Calculated properties

With r²SCAN+rVV10, we obtain for an F atom (bonded to Cl; one of 2 alike) of intact adsorbed ClF3 on am-HfO₂ with a surface OH concentration of 6.7 per nm² (adsorbate coverage of 0.84 per nm²) (remark: one small patch, and a learned potential made the glass; at best metastable, as a reacted form is lower) a bond length d(F-Cl) of 1.75 angstrom and a perpendicular height above the outermost heavy atom of the adsorbate-free substrate of 1.0 angstrom.

Calculations on an F atom (bonded to Cl, and to Al of the surface) of intact adsorbed ClF3 on am-Al₂O₃ with a surface OH concentration of 7.2 per nm² (adsorbate coverage of 0.90 per nm²) with r²SCAN+rVV10 (remark: one small patch, and a learned potential made the glass; the surface is metastable, as it has a lower form; at best metastable, as a reacted form is lower) yield a bond length d(F-Cl) of 1.91 angstrom, a F–Al bond length to the surface of 2.12 angstrom and a perpendicular height above the outermost heavy atom of the adsorbate-free substrate of -1.6 angstrom.

Calculations on an F atom (in ClF, which has no bond to the surface; bonded to Cl) of reacted ClF3 (split into ClF (with no bond to the surface), CH3F (with CH3 from the slab, with no bond to the surface) and F (on Si)) on CH₃-functionalized α-cristobalite SiO₂(101) with 4.9 Si–CH₃ sites/nm² (adsorbate coverage of 0.61 per nm²) with r²SCAN+rVV10 (remark: other products may be lower) yield a bond length d(F-Cl) of 1.64 angstrom and a perpendicular height above the outermost heavy atom of the adsorbate-free substrate of 2.0 angstrom.